DFT results

formula & space group & case & theory & result & expt. \\
\hline
PbSnPd$_{6}$In$_{4}$ & C2/m & +1% biaxial strain in the (100) plane & r²SCAN & longest distance from Pd to its first shell of neighbours 3.614 Å; strain normal to the (100) plane -1.062 % & - \\
NiSrBaSbO$_{6}$ & F$\bar{4}$3m & - & mBEEF & volume 12.6 Å³ per atom & - \\
CaCdPH & P63mc & - & PBEsol+SOC & hole mass (harmonic mean over directions) 0.537 m_e & - \\
Fe$_{5}$Ge$_{3}$ & I4/mcm & - & r²SCAN & magnetic moment 1.52 μB per atom & Fe5Ge3 (B8_2, P63/mmc): saturation moment per atom 1 μB (0 K) \\